Computed values

When Fm-3m CaSe(100) on Cmc21 Ag2GeS3(110) is calculated with r2SCAN+rVV10, the interface separation energy is 0.541 J m⁻², the smallest cross-interface atomic separation is 2.50 Å and the dipole potential step across the interface is -1.66 eV. When orthorhombic GeS (100) grown on rhombohedral Sb₂Te₃ (0001) is calculated with r2SCAN+rVV10, the interface separation energy is 0.332 J m⁻², the smallest cross-interface atomic separation is 3.58 Å and the dipole potential step across the interface is 0.00449 eV.